First-principles data

[PET-MAD-S 1.6+D3(BJ) (machine-learned potential)] indium niobium fluoride (InNbF8) (Amm2) (remark: without LO-TO splitting): highest phonon wavenumber at q = 0 (without LO–TO splitting) = 716 cm-1
[PET-OMat-S (machine-learned potential)] WAs (I41md) (remark: without LO-TO splitting): highest phonon wavenumber at q = 0 (without LO–TO splitting) = 267 cm-1
[LDA] nickel silicide (Ni7Si) (P-6m2) (remark: without LO-TO splitting): highest phonon wavenumber at q = 0 (without LO–TO splitting) = 338 cm-1
[SevenNet-0 (machine-learned potential)] BaCaSn2O6 (P4/mmm) (remark: without LO-TO splitting): highest phonon wavenumber at q = 0 (without LO–TO splitting) = 736 cm-1
[PET-OMAD-S (machine-learned potential)] silver thallium gallium telluride (Ag3TlGa2Te6) (I-4) (remark: without LO-TO splitting): highest phonon wavenumber at q = 0 (without LO–TO splitting) = 200 cm-1
[MACE-MPA-0 (machine-learned potential)] Ir7Al3 (C2/m) (remark: without LO-TO splitting): highest phonon wavenumber at q = 0 (without LO–TO splitting) = 342 cm-1
[GGA-PBEsol] Al3P2As (P3m1), at 2 GPa (remark: without LO-TO splitting): highest phonon wavenumber at q = 0 (without LO–TO splitting) = 446 cm-1
[r²SCAN] AmP (Fm-3m) (remark: doubtful; without LO-TO splitting): highest phonon wavenumber at q = 0 (without LO–TO splitting) = 203 cm-1